GGA-PBEsol gives Ga substituting for Si in PbSiGe2 (P-4m2) (12.5% Ga) a unit-cell parameter a of 4.157 Å, a c of 6.017 Å, an average nearest-neighbor distance at the 4-coordinate dopant site of 2.495 Å and a relative change in volume per atom of 0.442 %. rSCAN predicts that α-cristobalite GeO2 (P4_12_12, #92) (remark: doubtful: it includes the strain energy of another functional's geometry) has a ΔHf of -1.74 eV/atom. When GeO2 (phase not stated) is measured, the formation enthalpy is -128.6 kcal/mol, or -1.859 eV/atom (298 K). PBE+rVV10L gives a Pd substitutional (Pd_Ag) in Ag (Fm-3m, #225) (site fraction 1/27) a N(E) within ~0.4 eV of EF of 0.340 states/eV per atom. LDA predicts that the (11-20) face of delta-WN (thickness t = 5.7 Å) has a work function Φ of 4.76 eV. Experiment gives WN (phase not stated) a work function of 5 eV. GGA-PBE gives an Al-on-Ge substitution (Al_Ge) in beta-Ge3N4 (site fraction 1/12) a substitution energy of -1.28 eV. PET-MAD-S 1.6 (machine-learned potential) predicts that BiLa4Sb (I4mm, #107) has a ΔHf of -0.99 eV/atom. PBE0@PBE gives the (110) face of Pb3SeTe2 (I4/mmm, #139) (thickness t = 12.7 Å) a conduction band minimum below the vacuum level of 3.12 eV. GGA-PBEsol gives a two-dimensional crystal of AlInS2 a unit-cell parameter a of 3.679 Å, an avg. NN distance rNN of 2.418 Å, a thickness d from the bottommost to the topmost atom of 4.957 Å and an avg. distance from Al to its 4 NNs of 2.429 Å. PET-OMat-S+D3(BJ) (machine-learned potential) gives Ba3SrH6N2Se12 (P-6) a ΔHf of -0.51 eV/atom. GGA-PBEsol gives a (110)-oriented slab of AgSc (ca. 12 Å thick, outermost scandium exchanged for cadmium) a work function Φ of 4.12 eV. PW91 predicts that a (100)-oriented slab of CuAl2 (ca. 9 Å thick, outermost aluminum exchanged for iridium) has a work function Φ of 4.88 eV. LAK predicts that Sc4AlInN6 (C2/m) (remark: doubtful: it includes the strain energy of another functional's geometry) has a ΔHf of -1.54 eV/atom.